Q: What does r²SCAN+rVV10 give for the band of the wag of NH2 bonded to Si (mixed with the Si-N stretch of NH2 bonded to Si; 2 modes per cell) at the reacting site after the step N-H* + HfCl4 → N-HfCl3* + HCl on NH2-terminated α-cristobalite SiO2(101) (4.9 NH2/nm²) (supercell cross-section 1.6 nm²) (remark: such values missed their lab check in r2SCAN+rVV10; one of several forms of this termination; the product may have lower forms; less sure, as it couples to atoms that were held)?
A: The min. harmonic freq. in the band is 603 cm⁻¹, the harmonic wavenumber of the highest mode in the band is 616 cm⁻¹, the harmonic vibrational wavenumber for light polarised along the surface normal is 615 cm⁻¹ and the harmonic frequency ω as probed by a surface-parallel IR field is 610 cm⁻¹.

Q: What does r²SCAN+rVV10 give for the band of the bend of OH bonded to two Hf (mixed with the skeletal bend at OH bonded to two Hf; symmetric Hf-O stretch of OH bonded to two Hf; the 5th highest in wavenumber of 5 such; 2 modes per cell) at the reacting site before the step O-H* + O-HfCl3* → (O)2HfCl2* + HCl (earlier: HfCl4 binds at O-H and loses Cl as HCl) on (-111) facet of monoclinic HfO2 hydroxylated to 2.3 terminal and 2.3 bridging OH sites per nm² (supercell cross-section 1.3 nm²) (remark: such values missed their lab check in r2SCAN+rVV10; less sure, as it couples to atoms that were held)?
A: The min. harmonic freq. in the band is 488 cm⁻¹ and the harmonic wavenumber of the highest mode in the band is 493 cm⁻¹.